Within r2SCAN meta-GGA, S-for-Al substitution at the Σ7 [-111] (321) symmetrical tilt GB of NiAl (CsCl prototype) (number of solute atoms per unit GB area = 1.09 nm⁻²) is found to have a min. S-Ni interatomic distance, d_min of 2.26 Å, a min. S-Al interatomic distance, d_min of 2.57 Å and a normal expansion relative to the clean grain boundary of 0.02 Å.